First-principles data

Li2InSbSe4 (I-4m2), (100) surface, 8.4 Å film
functional: DFT-HSE06
theoretical band gap: 0.42 eV